According to DFT (PBE), Ca$_5$Co$_{17}$Ge$_6$Si$_2$ (Amm2) has a lattice constant a of 3.986 Å, a lattice constant b of 25.50 Å and a lattice constant c of 8.923 Å. According to DFT (PBE), MoCrB$_4$ (P6/mmm) (uniaxial strain ∥ [1$\bar{1}$00]: +2.25%) has a lattice constant a of 3.070 Å, a lattice constant c of 6.254 Å, a density of 6.299 g/cm³, a mean distance to the nearest neighbour of 1.951 Å, a shortest distance from Cr to its first shell of neighbours of 2.290 Å and a longest distance from Cr to its first shell of neighbours of 2.318 Å.